First-principles data

isolated slab with 8 metal-atom layers built from bulk ferroelectric Pca21 ZrO₂ in the (101) orientation, P ∥ c, OH⁻(ads) on the P+ face and H⁺(ads) on the P− face, 2 of each per 37 Å² cell by r2SCAN+rVV10 (remark: not checked against measurements; includes the effect of the field from its faces' net charge; the bare film is only metastable; it may have no barrier to the lower form; only metastable) → adsorption energy ΔE_ads of H₂O on the bare slab, normalized per pair of surface charges added (negative if stabilizing) -2.326 eV
isolated slab with 8 metal-atom layers built from bulk ferroelectric Pca21 HfO₂ in the (011) orientation, top and bottom surfaces each losing 1 O per 37 Å² cell and gaining 2 Cl per O lost, polar direction c by r2SCAN on r2SCAN+rVV10 geometries (remark: not checked against measurements; includes the effect of the field from its faces' net charge; the bare film is only metastable; it may have no barrier to the lower form; only metastable) → substitution energy per O replaced with 2 Cl, relative to the clean slab, with HCl as reactant and H₂O as by-product (negative if exothermic) -2.336 eV
vacuum-separated Hf₀.₅Zr₀.₅O₂ (110) slab containing 6 cation planes and constructed from the tetragonal structure (space group P42/nmc), indexing cell: 3.6 × 3.6 × 5.2 Å, cation order: alternating Hf/Zr planes, NH₃ coverage: 1 per 26 Å² cell on each face by one-shot HSE06 on r2SCAN+rVV10 orbitals and geometries (remark: not checked against measurements; the bare film is only metastable; it may have no barrier to the lower form; only metastable) → reaction energy per NH₃ taken up by the bare film (negative if exothermic) -1.034 eV